DFT results

* Cd2 N4 W1 Zn1 in #7: PBE0@PBE computed smallest direct gap 3.401 eV
* Hg1 Se1 Te1 Zn1 in #160: DFT (PBE) cell length a 4.400 angstrom, unit-cell parameter c 21.44 angstrom, volumetric mass density 6.547 g cm⁻³, average distance from each atom to its closest neighbor 2.586 angstrom, smallest first-neighbour distance of selenium 2.470 angstrom, longest Se–X distance (X = first-shell neighbor) 2.717 angstrom